Computed values

[LDA] MgZnO2 (space group P3m1), +1.5% biaxial strain in the (0001) plane, other dimensions held: average distance from each atom to its closest neighbor = 1.972 Å, minimum distance from Zn to its nearest neighbors = 1.973 Å, largest Zn–ligand distance in the first coordination shell = 1.980 Å
[PBEsol] Ba2H3NO6 (space group #189), +3.6% biaxial strain parallel to (0001), zero out-of-plane strain: average distance from each atom to its closest neighbor = 1.380 Å, minimum distance from Ba to its nearest neighbors = 2.808 Å, largest Ba–ligand distance in the first coordination shell = 3.091 Å